Calculated properties

We ran PET-OMat-S (machine-learned potential) on rhombohedral TiNbCuAl3 in #160 and found that its atomic volume is 15.3 A^3/atom.
We ran MS0 on rhombohedral NaLiSn2I6 in #146 and found that its heat of formation is -0.90 eV atom⁻¹.
We ran TASK on trigonal NaScS2O8 in #164 (remark: doubtful) and found that its hole conductivity effective mass (directional harmonic mean) is 4.321 m_e.
We ran DFT (r2SCAN) on rhombohedral KFe2IO6 in #146 and found that its heat of formation is -1.23 eV atom⁻¹.